| Crystal | Symmetry | Case | Theory | Remark | Result |
|---|---|---|---|---|---|
| LiIr2Ge2 | I4/mmm | - | DFT (PBEsol) | - | cell volume per atom 16.9 Å^3/atom |
| HgV2O6 | C2/m | - | HSE06 hybrid DFT | - | calculated minimum direct band gap 4.252 eV |
| A15 AuV3 | - | - | DFT-LDA | - | lowest optical-branch frequency at the BZ center (negative for an imaginary mode) 85.16 1/cm |
| MgZn6Se5Te2 | R3m | - | r2SCAN meta-GGA | - | formation energy -0.80 eV/atom |
| Al2CaTe4 | P4/nbm, No. 125 | (001) biaxial strain, ε = +0.5% | DFT (PBEsol) | doubtful | low-frequency dielectric constant 14.0 |
| Al4Co3Rh | P4/mmm, No. 123 | - | r2SCAN meta-GGA | - | formation energy -0.69 eV/atom |
| Mg3Ir2Fe | P4/mmm, No. 123 | - | r2SCAN+SOC | not the ground state | DOS within ~0.2 eV of EF 0.357 states/eV per atom; largest local spin magnetic moment μ_spin 3.083 Bohr magnetons; maximum on-site orbital magnetic moment (absolute value) 0.073 Bohr magnetons |
| Hf3ZrO8 | P2/m | - | DFT (PBEsol) | - | directional harmonic mean hole mass ⟨1/mh*⟩⁻¹ 1.943 m_e; shear modulus (VRH average) 103.2 GPa; Hill Young's modulus EH 268.3 GPa; Poisson's ratio νH in the Hill approximation 0.300; longitudinal sound velocity vl (polycrystalline) 6.562 km/s |
| AuAlBa2 | P3m1, No. 156 | - | MACE-MPA-0 (machine-learned potential) | - | cell volume per atom 41.7 Å^3/atom |
| SrLa2Al2 | Cmmm | - | PET-MAD-S 1.6 (machine-learned potential) | - | shear modulus (VRH average) 15.32 GPa; Hill Young's modulus EH 39.29 GPa; Poisson's ratio νH in the Hill approximation 0.282; longitudinal sound velocity vl (polycrystalline) 3.473 km/s; transverse elastic wave velocity in the polycrystal 1.913 km/s; Debye characteristic temperature from elastic data 197.3 K |
| InPt2Ti2Sb | I-42d, No. 122 | - | DFT (PBEsol) | - | formation energy -0.77 eV/atom |
| InNi2Nb | Fm-3m, No. 225 | - | SOGGA | without LO-TO splitting | highest Γ-point phonon frequency 201 1/cm |